{"compound": "amorphous InGaZnO4", "system": "O atom (bonded to 2 Ga and 1 Zn; 2.77 Å from the defect) at an O vacancy (charge 0; the missing O was bonded to 3 In and 1 Ga; nearest metals In at 1.7 Å, In at 2.2 Å, Ga at 2.2 Å, In at 2.3 Å and Ga at 3.5 Å)", "method": "HSE06 on r²SCAN geometries", "remark": "such values missed their lab check; a learned potential made the glass; it may ionize in a larger cell", "quadrupole coupling C_Q of ¹⁷O [MHz]": 4.73}
{"compound": "In-Ga-Zn oxide (amorphous, 5:1:6 metal atomic ratio)", "system": "O atom (bonded to 3 In and 1 Zn; 2.90 Å from the defect) at interstitial H (charge +1; as a hydroxyl; nearest metals In at 2.5 Å, In at 2.7 Å, In at 2.7 Å, Zn at 2.8 Å and Zn at 3.0 Å)", "method": "HSE06 on r²SCAN geometries", "remark": "such values missed their lab check; a learned potential made the glass", "quadrupole coupling C_Q of ¹⁷O [MHz]": 3.36}
{"compound": "glassy In2O3", "system": "O atom (bonded to 4 In; 3.37 Å from the defect) at interstitial H (charge +1; as a hydroxyl; nearest metals In at 2.5 Å, In at 2.6 Å, In at 2.9 Å, In at 3.1 Å and In at 3.3 Å)", "method": "LAK on r²SCAN geometries", "remark": "such values missed their lab check; a learned potential made the glass; the structure isn't a minimum in HSE06", "quadrupole coupling C_Q of ¹⁷O [MHz]": 1.43}
{"compound": "amorphous In-Ga-Zn oxide (In:Ga:Zn = 10:1:1)", "system": "O atom (bonded to 3 In and 1 Zn at 2.01 to 2.43 Å), defect-free, quenched sample 4", "method": "r²SCAN with semicore states", "remark": "such values missed their lab check; a learned potential made the glass", "quadrupole coupling C_Q of ¹⁷O [MHz]": 1.95}